Simulation summary

Calculations on perovskite CaCsH3 with DFT (r2SCAN) yield a modulus of rigidity of 20.8 GPa, a Young modulus of 48.7 GPa, a Poisson coefficient of 0.17, a mass density of 3.00 g cm⁻³, a bulk modulus B of 24.8 GPa and a universal anisotropy index (5G_V/G_R + K_V/K_R − 6) of 0.00.
With r2SCAN+rVV10, we obtain for Na2MnPa2Se6 (C2/m) a zz component of the Na electric-field-gradient tensor in its principal axis system of -0.166 ×10²¹ V/m², an EFG asymmetry parameter η at the Na site of 0.21, a magnitude of the Na quadrupole coupling constant of 0.418 MHz, a highest ν_NQR(Na) of 0.210 MHz, a zz component of the Mn electric-field-gradient tensor in its principal axis system of -1.95 ×10²¹ V/m² and an EFG asymmetry parameter η at the Mn site of 0.37.
With DFT (r2SCAN), we obtain for Pt2AlSi (P21/m) a formation energy from the elements of -0.81 eV atom⁻¹.
Calculations on Ni6InSb (Pmm2) with DFT (r2SCAN) yield a mean Bader charge on nickel atoms of -0.14 e, a mean Bader charge on indium atoms of 0.53 e and a mean Bader charge on antimony atoms of 0.30 e.
Calculations on ZnMgNaF6 (#102) with DFT (r2SCAN) yield a bare plasma frequency ω_pl of 0.74 eV, a root mean square (RMS) electron velocity on the Fermi surface of 0.51 ×10⁵ m/s, a figure of merit ρ_0λ of 63.1 ×10⁻¹⁶ Ω m², a smallest intraband plasma frequency of 0.35 eV, a plasma frequency along the direction where it is highest of 0.87 eV and a ρ × λ (best axis) of 51.8 ×10⁻¹⁶ Ω m².
Calculations on Ir2NiSe5 (#63) with r2SCAN+rVV10 yield a Fermi-level density of states g(E_F) in the presence of SOC of 0.60 per eV per atom.
Calculations on GaZnPt2 (#123) with DFT (r2SCAN) yield a L* (CIELAB colour) of 74, a CIE a* of 6, a color parameter b* of 2 and a colour coordinate C* (CIELAB) of 6.
With DFT (r2SCAN), we obtain for ZrSr7N6 (#60) a formation energy from the elements of -0.94 eV atom⁻¹.
Calculations on La2Pd5Ga4 (Fmmm) with DFT (r2SCAN) yield an occupation n_5d per La atom of 1.9, an occupied La 5d band center relative to the Fermi level of -2.71 eV, an occupation n_4f per La atom of 0.2, an occupied La 4f band center relative to the Fermi level of -2.00 eV, an occupation n_4d per Pd atom of 9.2 and an occupied Pd 4d band center relative to the Fermi level of -3.58 eV.
With hybrid DFT (HSE06), we obtain for MnAgKBr4 (#11) a theoretical energy gap of 3.88 eV.
Calculations on C13H9BrF5N (#7) with r2SCAN+rVV10 yield an electron DOS mass m_de of 2.2 m_0, an effective density of states for electrons at T = 300 K of 8e+19 per cm³, an energy separation to the next conduction band of 0.01 eV, a hole effective mass m_p* of 29 m_0, a density-of-states mass m_d* for holes of 17 m_0 and a N_v at 300 K of 1.8e+21 per cm³.
With r2SCAN+U, we obtain for Ti2MgO4 (#1) a total magnetic moment per atom of 0.14 μ_B/atom.
Calculations on Ga2ZnAg2Mg (#11) with DFT (r2SCAN) yield a V/N of 18.2 Å^3/atom.
With DFT (r2SCAN), we obtain for GaBa2Ge (#38) a site-projected magnetic moment of Ga of 0.10 μ_B.
With DFT (r2SCAN), we obtain for VTa3Sr4O12 (#229) a site-averaged V spin moment (incl. induced contributions) of 1.99 μ_B.
With DFT (r2SCAN), we obtain for Rb3Mn2H9 (R-3c) a formation energy from the elements of -0.20 eV atom⁻¹.